Calculated properties

Crystal  Case  Theory  Shear modulus (Hill average) [GPa]  Young's modulus (Hill average) [GPa]  Elastic constant C11 [GPa]  Elastic constant C12 [GPa]  Elastic constant C44 [GPa]  observed
B3 MgO  with the lattice vectors of ZnO  SevenNet-0 (machine-learned potential)  45.77  120.2  137.3  92.21  73.26  unstrained MgO (Fm-3m): Young's modulus 300 GPa (298 K); unstrained MgO (cubic, Fm-3m): shear modulus 130.3 GPa